Calculated properties

Compound	Symmetry	Case	Functional	Remark	Result
β-silicon nitride	P63/m, hexagonal	point defect B(Si), lowest formation energy configuration for each q	DD-r2SCAN	the supercell may bias an open shell's anisotropy; not checked against measurements	slope of the defect formation energy versus biaxial strain in the (001) plane (tensile positive) for charge state 0 93 meV/%; strain derivative of the defect formation energy for uniaxial stress along [100] (tensile strain positive), charge state 0, minimum over defect orientations 17 meV/%; strain sensitivity of the defect formation energy under [100] uniaxial tensile stress, signed maximum over orientations (q = 0) 37 meV/%
monoclinic gallium(III) oxide	-	point defect Co(Ga), lowest formation energy configuration for each q	r²SCAN	the supercell may bias an open shell's anisotropy; not checked against measurements	rate of change of the formation energy with equibiaxial tensile strain in (001), charge +1, Fermi level at the top of the valence band 82 meV/%; formation energy change per unit tensile strain under [100] uniaxial stress, q = +1, EF at the valence band maximum 32 meV/%
low quartz (silica)	-	C(Si)–V(O) center, lowest formation energy configuration for each q	r²SCAN	the supercell may bias an open shell's anisotropy; depends on the cell's size; not checked against measurements	rate of change of the formation energy with equibiaxial tensile strain in (001), charge -1, Fermi level at the top of the valence band -15 meV/%; strain sensitivity of the defect formation energy under [100] uniaxial tensile stress, signed minimum over orientations (q = -1, Fermi level at VBM) -77 meV/%; max ∂E_form/∂ε for [100] uniaxial stress, tension positive, maximum taken over orientations, charge state q = -1, εF = VBM 30 meV/%
α-Al2O3	R-3c	Na on Al's site, in its lowest form at each charge	DD-r2SCAN	the supercell may bias an open shell's anisotropy; not checked against measurements	slope of the defect formation energy versus biaxial strain in the (001) plane (tensile positive) for charge state 0 -231 meV/%; strain derivative of the defect formation energy for uniaxial stress along [100] (tensile strain positive), charge state 0, minimum over defect orientations -103 meV/%; strain sensitivity of the defect formation energy under [100] uniaxial tensile stress, signed maximum over orientations (q = 0) -57 meV/%
monoclinic hafnia	P21/c, monoclinic	point defect Hf(i), lowest formation energy configuration for each q	HSEsol	the supercell may bias an open shell's anisotropy; not checked against measurements	rate of change of the formation energy with equibiaxial tensile strain in (001), charge +3, Fermi level at the top of the valence band -222 meV/%; formation energy change per unit tensile strain under [100] uniaxial stress, q = +3, EF at the valence band maximum -12 meV/%
IGZO	P2/m, monoclinic	point defect Re(Ga), no cation disorder, lowest-energy defect geometry at each charge	DD-r2SCAN	the supercell may bias an open shell's anisotropy; not checked against measurements	rate of change of the formation energy with equibiaxial tensile strain in (001), charge +3, Fermi level at the top of the valence band 72 meV/%; formation energy change per unit tensile strain under [100] uniaxial stress, q = +3, EF at the valence band maximum -3 meV/%
monoclinic zirconium dioxide	P21/c, monoclinic	point defect Si(Zr), lowest formation energy configuration for each q	HSE	the supercell may bias an open shell's anisotropy; not checked against measurements	rate of change of the formation energy with equibiaxial tensile strain in (001), charge -1, Fermi level at the top of the valence band -46 meV/%; formation energy change per unit tensile strain under [100] uniaxial stress, q = -1, EF at the valence band maximum -69 meV/%
bixbyite yttria	-	point defect V(Y), lowest formation energy configuration for each q	HSE	the supercell may bias an open shell's anisotropy; not checked against measurements	(dE_f/dε_∥)_min over orientations, (001) biaxial strain, tension positive, q = 0 -93 meV/%; maximum dE_f/dε over defect orientations for biaxial tensile strain in the (001) plane, charge state 0 9 meV/%; strain derivative of the defect formation energy for uniaxial stress along [110] (tensile strain positive), charge state 0, minimum over defect orientations -74 meV/%; strain sensitivity of the defect formation energy under [110] uniaxial tensile stress, signed maximum over orientations (q = 0) 81 meV/%
ordered Hf0.5Zr0.5O2	Pc, monoclinic	W(Hf)–H(i) center, atomically ordered alloy, global-minimum geometry for each charge state q	DD-r2SCAN	the supercell may bias an open shell's anisotropy; not checked against measurements	rate of change of the formation energy with equibiaxial tensile strain in (001), charge -1, Fermi level at the top of the valence band 11 meV/%; formation energy change per unit tensile strain under [100] uniaxial stress, q = -1, EF at the valence band maximum 41 meV/%
Si2N2O	Cmc21	O on N's site next to a vacancy of N, in its lowest form at each charge	HSE	the supercell may bias an open shell's anisotropy; not checked against measurements	rate of change of the formation energy with equibiaxial tensile strain in (001), charge -1, Fermi level at the top of the valence band -139 meV/%; formation energy change per unit tensile strain under [100] uniaxial stress, q = -1, EF at the valence band maximum 13 meV/%
magnesium oxide	Fm-3m, cubic	point defect Hf(Mg), lowest formation energy configuration for each q	HSE	the supercell may bias an open shell's anisotropy; not checked against measurements	(dE_f/dε_∥)_min over orientations, (001) biaxial strain, tension positive, q = 0 -152 meV/%; maximum dE_f/dε over defect orientations for biaxial tensile strain in the (001) plane, charge state 0 -111 meV/%; strain derivative of the defect formation energy for uniaxial stress along [110] (tensile strain positive), charge state 0, minimum over defect orientations -104 meV/%; strain sensitivity of the defect formation energy under [110] uniaxial tensile stress, signed maximum over orientations (q = 0) -41 meV/%
cassiterite (tin dioxide)	-	point defect O(i), lowest formation energy configuration for each q	DD-r2SCAN	the supercell may bias an open shell's anisotropy; not checked against measurements	rate of change of the formation energy with equibiaxial tensile strain in (001), charge +1, Fermi level at the top of the valence band -122 meV/%; strain sensitivity of the defect formation energy under [100] uniaxial tensile stress, signed minimum over orientations (q = +1, Fermi level at VBM) -26 meV/%; max ∂E_form/∂ε for [100] uniaxial stress, tension positive, maximum taken over orientations, charge state q = +1, εF = VBM -23 meV/%
bixbyite In2O3	Ia-3	Re on In's site, in its lowest form at each charge	HSE	the supercell may bias an open shell's anisotropy; not checked against measurements	minimum dE_f/dε over defect orientations for biaxial tensile strain in the (001) plane, q = +2, EF at the VBM 25 meV/%; (dE_f/dε_∥)_max over orientations, (001) biaxial strain, tension positive, q = +2, EF = E_VBM 39 meV/%; strain sensitivity of the defect formation energy under [110] uniaxial tensile stress, signed minimum over orientations (q = +2, Fermi level at VBM) 8 meV/%; max ∂E_form/∂ε for [110] uniaxial stress, tension positive, maximum taken over orientations, charge state q = +2, εF = VBM 13 meV/%
hexagonal lanthana	-	point defect Ni(La), lowest formation energy configuration for each q	DD-r2SCAN	the supercell may bias an open shell's anisotropy; not checked against measurements	rate of change of the formation energy with equibiaxial tensile strain in (001), charge -1, Fermi level at the top of the valence band 113 meV/%; strain sensitivity of the defect formation energy under [100] uniaxial tensile stress, signed minimum over orientations (q = -1, Fermi level at VBM) 10 meV/%; max ∂E_form/∂ε for [100] uniaxial stress, tension positive, maximum taken over orientations, charge state q = -1, εF = VBM 36 meV/%
hafnon (hafnium silicate)	-	point defect Mn(Hf), lowest formation energy configuration for each q	HSE	the supercell may bias an open shell's anisotropy; not checked against measurements	rate of change of the formation energy with equibiaxial tensile strain in (001), charge -1, Fermi level at the top of the valence band 174 meV/%; strain sensitivity of the defect formation energy under [100] uniaxial tensile stress, signed minimum over orientations (q = -1, Fermi level at VBM) 61 meV/%; max ∂E_form/∂ε for [100] uniaxial stress, tension positive, maximum taken over orientations, charge state q = -1, εF = VBM 105 meV/%
rutile germania	-	F(O)–V(Ge) center, lowest formation energy configuration for each q	DD-r2SCAN	the supercell may bias an open shell's anisotropy; not checked against measurements	rate of change of the formation energy with equibiaxial tensile strain in (001), charge -2, Fermi level at the top of the valence band -219 meV/%; strain sensitivity of the defect formation energy under [100] uniaxial tensile stress, signed minimum over orientations (q = -2, Fermi level at VBM) -70 meV/%; max ∂E_form/∂ε for [100] uniaxial stress, tension positive, maximum taken over orientations, charge state q = -2, εF = VBM -45 meV/%